Ni2Te (Cmcm), +1.5% biaxial strain in the (010) plane; r2SCAN+rVV10; electronic density of states near the Fermi level (within about 0.2 eV) 1.069 states/eV per atom; elastic strain energy 2.156 meV/atom; mean in-plane stress (negative in compression) 1.205 GPa
tetragonal nickel gallium arsenide (Ni$_6$GaAs) (P4/mmm, no. 123); HSE12s; electronic density of states near the Fermi level (within about 0.2 eV) 0.428 states/eV per atom
tetragonal V-In compound V$_2$In (I4/mmm, no. 139), under biaxial strain of -3% in the (001) plane; DFT (LDA); electronic density of states near the Fermi level (within about 0.2 eV) 0.655 states/eV per atom; average electron speed at the Fermi level 3.728 10⁵ m/s; elastic strain energy 27.18 meV/atom; mean in-plane stress (negative in compression) -9.774 GPa
trigonal yttrium zirconium nitride (Y$_2$ZrN$_3$) (P-3m1, no. 164); DFT-r2SCAN; electronic density of states near the Fermi level (within about 0.2 eV) 0.184 states/eV per atom; direction-averaged Drude plasma frequency 4.681 eV; intraband plasma frequency ω$_p$ (E ∥ ab) 5.171 eV; c-axis unscreened plasma energy 3.502 eV; bulk resistivity × MFP, directional mean 18.17 10⁻¹⁶ Ω m²; basal-plane resistivity scaling figure of merit (ρ$_{0λ}$) 15.12 10⁻¹⁶ Ω m²